First-principles data

| compound | space group | case | experiment | theory | remark | result |
|---|---|---|---|---|---|---|
| VIr$_3$ | Pm$\bar{3}$m | (221)-oriented surface | - | DFT-r2SCAN | - | work function Φ 4.86 eV |
| As$_2$Te$_2$Se | R$\bar{3}$m | - | As2Te2Se (amorphous): optical gap = 0.83 eV (298 K, glass; edge at 15% transmission, 0.178 cm thick (absorption about 8 cm-1), optical transmission) | G0W0 with the Wannier-Mott model (from r²SCAN) | with the binding by the Wannier-Mott model | calculated optical energy gap from BSE on top of G0W0 0.62 eV; lowest zero-momentum exciton energy E$_X$ (G0W0/BSE) 0.62 eV |
| Zr$_2$Au$_3$Al$_5$ | Cmc2$_1$ | - | - | r²SCAN+rVV10 | - | net spin moment 0.00 Bohr magnetons per atom |
| Al$_2$SiSe | I$\bar{4}$2d | - | - | DFT-r2SCAN | - | net spin moment 0.00 Bohr magnetons per atom |
| HfMoAl | Cmcm | (130)-oriented surface | - | DFT-r2SCAN | - | surface energy per unit area 2.26 J/m² |
| Bi$_5$S$_7$ | C2/m | (10$\bar{1}$)-oriented surface | - | r²SCAN+rVV10 | perhaps lowered by a distortion | surface energy per unit area 0.40 J/m² |
| Lu2Te4O11 | C2/c | (101) surface, against: InP | - | band alignment (HSE06, as a correction to r²SCAN) | - | barrier height for electron injection from InP (HSE06) 2.52 eV; HSE06 valence band offset (hole barrier) from InP 0.83 eV; lower of the HSE06 electron and hole injection barriers from InP 0.83 eV |
| AcTe$_2$S | Cmcm | - | - | DFT-r2SCAN | - | net spin moment 0.00 Bohr magnetons per atom |
| L12 Mn3Sb | Pm-3m | (111) surface | - | RPBE | - | ΔE_N (RPBE) -0.55 eV |
| TiPd$_2$Cu | I4/mmm | (001)-oriented surface | - | DFT-r2SCAN | - | surface energy per unit area 2.12 J/m² |
| Y$_2$Bi$_2$O$_7$ | P2$_1$ | (113)-oriented surface | - | DFT-r2SCAN | may be polar | surface energy per unit area 0.85 J/m² |
| Pt$_5$Ge$_2$ | C2/c | - | - | DFT-r2SCAN | - | mean atomic volume 16.2 Å^3/atom |
| Y3Sc2Ga3O12 | Ia-3d | gap: HSE06, wavelength: 589, thickness: 500 | - | r²SCAN with independent particles and HSE06's gap, at 589 nm | - | n at 589 nm (for ħω < direct E$_g$) 1.93; refractive-index anisotropy Δn at 589 nm (when below the direct energy gap) 0.000 |
| CdAl2GeN4 | Pmn21 | (010) surface | - | DFT-r2SCAN | - | ionization potential 5.02 eV |
| Li$_2$HfMoO$_6$ | Pc | - | - | TASK | - | calculated E$_g$^dir − E$_g$ (TASK) 0.12 eV |
| Ti$_4$AgGaC$_2$ | P$\bar{6}$m2 | - | - | DFT-r2SCAN | - | Wulff-averaged surface energy 1.642 J/m²; dominant facet family's share of the equilibrium crystal shape (ECS) area 41 %; flatness of the equilibrium crystal habit 1.5; elongation ratio of the Wulff shape 1; Wulff shape sphericity Ψ 0.86; nanoparticle formation energy (size 5 nm) -0.489 eV per atom |